formula & case & method & ⁶⁹Ga quadrupole coupling constant [MHz] & asymmetry parameter η & site spin magnetisation (Voronoi-cell integration) [electrons] & s-projected spin magnetization within the atom's PAW sphere [electrons] & p-projected spin magnetization within the atom's PAW sphere [electrons] & integrated d spin density inside the atomic PAW sphere [electrons] \\
\hline
beta-Ga2O3 & beryllium-germanium pair (Be_Ga–Ge_Ga), charge +1, spin 1/2, on the Ga site with 4 O at a mean 1.84 Å and the Ga site with 4 O at a mean 1.84 Å, about C1 symmetry, nucleus: Ga with 6 O at 1.91 to 2.12 Å, 2.12 Å from the atom with the most spin & HSE & 23.6 & 0.19 & -0.006 & -0.003 & -0.005 & -0.001 \\
Ga1 N1 & manganese-lithium pair (Mn_Ga–Li_i), charge 0, spin 5/2, about Cs symmetry, nucleus: Ga with 4 N at 1.90 to 2.02 Å and 1 Li at 2.33 Å, 3.42 Å from the atom with the most spin, mean of 2 alike & HSE & 24.7 & 0.80 & 0.008 & 0.003 & 0.004 & 0.002 \\